Simulation summary

[r2SCAN meta-GGA] intermetallic BaMgAu4Zn2 (space group R-3m): reflectance (λ = 450 nm) = 65 %, reflectance (λ = 550 nm) = 66 %, reflectance (λ = 633 nm) = 77 %, reflectance (λ = 650 nm) = 77 %
[r2SCAN meta-GGA] Ti2NiPdCu2Ga2 (space group P-4m2): reflectance (λ = 450 nm) = 42 %, reflectance (λ = 550 nm) = 42 %, reflectance (λ = 633 nm) = 44 %, reflectance (λ = 650 nm) = 45 %
[r2SCAN meta-GGA] yttrium rhenium boride (YReB4) (space group Pbam): reflectance (λ = 450 nm) = 42 %, reflectance (λ = 550 nm) = 44 %, reflectance (λ = 633 nm) = 44 %, reflectance (λ = 650 nm) = 44 %
[r2SCAN meta-GGA] calcium platinum gallium silicide (Ca2Pt3GaSi4) (space group P-4m2): reflectance (λ = 450 nm) = 46 %, reflectance (λ = 550 nm) = 44 %, reflectance (λ = 633 nm) = 60 %, reflectance (λ = 650 nm) = 61 %
[r2SCAN meta-GGA] TaCoRu (space group P63/mmc): reflectance (λ = 450 nm) = 54 %, reflectance (λ = 550 nm) = 58 %, reflectance (λ = 633 nm) = 57 %, reflectance (λ = 650 nm) = 57 %
[r2SCAN meta-GGA] intermetallic CaTi2Pt2 (space group I4/mmm): reflectance (λ = 450 nm) = 42 %, reflectance (λ = 550 nm) = 47 %, reflectance (λ = 633 nm) = 46 %, reflectance (λ = 650 nm) = 46 %
[r2SCAN meta-GGA] Mg2IrSi (space group P63/mmc): reflectance (λ = 450 nm) = 51 %, reflectance (λ = 550 nm) = 49 %, reflectance (λ = 633 nm) = 48 %, reflectance (λ = 650 nm) = 47 %
[r2SCAN meta-GGA] B2GeNbTa4 (space group I4/mcm): reflectance (λ = 450 nm) = 48 %, reflectance (λ = 550 nm) = 49 %, reflectance (λ = 633 nm) = 53 %, reflectance (λ = 650 nm) = 53 %
[r2SCAN meta-GGA] Zr3IrAl3Si2 (space group P-62m): reflectance (λ = 450 nm) = 49 %, reflectance (λ = 550 nm) = 50 %, reflectance (λ = 633 nm) = 57 %, reflectance (λ = 650 nm) = 56 %
[r2SCAN meta-GGA] barium palladium gold germanide (BaPdAuGe2) (space group P4/nmm): reflectance (λ = 450 nm) = 45 %, reflectance (λ = 550 nm) = 59 %, reflectance (λ = 633 nm) = 62 %, reflectance (λ = 650 nm) = 61 %
[r2SCAN+rVV10] strontium manganese gallium phosphide (SrMnGaP) (space group P4/nmm): reflectance (λ = 450 nm) = 37 %, reflectance (λ = 550 nm) = 37 %, reflectance (λ = 633 nm) = 50 %, reflectance (λ = 650 nm) = 53 %
[r2SCAN meta-GGA] barium ruthenium rhodium arsenide (BaRuRhAs2) (space group I-4m2): reflectance (λ = 450 nm) = 40 %, reflectance (λ = 550 nm) = 41 %, reflectance (λ = 633 nm) = 48 %, reflectance (λ = 650 nm) = 48 %
[r2SCAN meta-GGA] Sr2Ru2CP2 (space group C2/m): reflectance (λ = 450 nm) = 42 %, reflectance (λ = 550 nm) = 38 %, reflectance (λ = 633 nm) = 39 %, reflectance (λ = 650 nm) = 39 %
[r2SCAN meta-GGA] Y2PtAl8 (space group P4/mmm): reflectance (λ = 450 nm) = 58 %, reflectance (λ = 550 nm) = 55 %, reflectance (λ = 633 nm) = 54 %, reflectance (λ = 650 nm) = 54 %
[r2SCAN meta-GGA] intermetallic ScAgSn (space group P6_3mc): reflectance (λ = 450 nm) = 48 %, reflectance (λ = 550 nm) = 51 %, reflectance (λ = 633 nm) = 58 %, reflectance (λ = 650 nm) = 58 %
[r2SCAN+rVV10] Y2CoC (space group Immm): reflectance (λ = 450 nm) = 41 %, reflectance (λ = 550 nm) = 48 %, reflectance (λ = 633 nm) = 49 %, reflectance (λ = 650 nm) = 49 %
[r2SCAN meta-GGA] intermetallic Ti5PdZn2 (space group I4/mmm): reflectance (λ = 450 nm) = 50 %, reflectance (λ = 550 nm) = 48 %, reflectance (λ = 633 nm) = 54 %, reflectance (λ = 650 nm) = 56 %
[r2SCAN meta-GGA] Ag3S8SbY3 (space group R-3m): reflectance (λ = 450 nm) = 27 %, reflectance (λ = 550 nm) = 26 %, reflectance (λ = 633 nm) = 23 %, reflectance (λ = 650 nm) = 23 %
[r2SCAN meta-GGA] intermetallic Y2GaAl (space group Fm-3m): reflectance (λ = 450 nm) = 63 %, reflectance (λ = 550 nm) = 61 %, reflectance (λ = 633 nm) = 62 %, reflectance (λ = 650 nm) = 62 %
[r2SCAN meta-GGA] Ta2Co2Pd (space group P4/mbm): reflectance (λ = 450 nm) = 53 %, reflectance (λ = 550 nm) = 52 %, reflectance (λ = 633 nm) = 53 %, reflectance (λ = 650 nm) = 53 %
[r2SCAN meta-GGA] ScIr2Si4 (space group Pnma): reflectance (λ = 450 nm) = 44 %, reflectance (λ = 550 nm) = 45 %, reflectance (λ = 633 nm) = 42 %, reflectance (λ = 650 nm) = 42 %
[r2SCAN meta-GGA] Hf8C3P2N3 (space group P-3m1): reflectance (λ = 450 nm) = 40 %, reflectance (λ = 550 nm) = 59 %, reflectance (λ = 633 nm) = 63 %, reflectance (λ = 650 nm) = 62 %
[r2SCAN meta-GGA] B2 RhZr: reflectance (λ = 450 nm) = 34 %, reflectance (λ = 550 nm) = 37 %, reflectance (λ = 633 nm) = 47 %, reflectance (λ = 650 nm) = 49 %
[r2SCAN meta-GGA] vanadium ruthenium boride (V7Ru6B8) (space group P6/m): reflectance (λ = 450 nm) = 59 %, reflectance (λ = 550 nm) = 59 %, reflectance (λ = 633 nm) = 60 %, reflectance (λ = 650 nm) = 60 %
[r2SCAN meta-GGA] intermetallic BaPt2CuGa4 (space group R-3m): reflectance (λ = 450 nm) = 37 %, reflectance (λ = 550 nm) = 55 %, reflectance (λ = 633 nm) = 61 %, reflectance (λ = 650 nm) = 62 %
[r2SCAN meta-GGA] Sm3Rh2 (space group R-3): reflectance (λ = 450 nm) = 56 %, reflectance (λ = 550 nm) = 57 %, reflectance (λ = 633 nm) = 56 %, reflectance (λ = 650 nm) = 56 %
[r2SCAN meta-GGA] intermetallic Mg8RhAu2 (space group C2/m): reflectance (λ = 450 nm) = 70 %, reflectance (λ = 550 nm) = 65 %, reflectance (λ = 633 nm) = 63 %, reflectance (λ = 650 nm) = 64 %
[r2SCAN meta-GGA] intermetallic La2Ir3PdSn4 (space group P-4m2): reflectance (λ = 450 nm) = 41 %, reflectance (λ = 550 nm) = 45 %, reflectance (λ = 633 nm) = 48 %, reflectance (λ = 650 nm) = 49 %
[r2SCAN meta-GGA] intermetallic Ca2Ir2ZnGa3 (space group Cm): reflectance (λ = 450 nm) = 49 %, reflectance (λ = 550 nm) = 56 %, reflectance (λ = 633 nm) = 62 %, reflectance (λ = 650 nm) = 62 %
[r2SCAN meta-GGA] intermetallic Sc3Rh4 (space group R-3): reflectance (λ = 450 nm) = 45 %, reflectance (λ = 550 nm) = 48 %, reflectance (λ = 633 nm) = 58 %, reflectance (λ = 650 nm) = 60 %
[r2SCAN meta-GGA] strontium silver silicide (SrAgSi3) (space group I4mm): reflectance (λ = 450 nm) = 56 %, reflectance (λ = 550 nm) = 54 %, reflectance (λ = 633 nm) = 54 %, reflectance (λ = 650 nm) = 53 %
[r2SCAN+rVV10] Ga3AsTe3 (space group Cm): reflectance (λ = 450 nm) = 39 %, reflectance (λ = 550 nm) = 38 %, reflectance (λ = 633 nm) = 36 %, reflectance (λ = 650 nm) = 35 %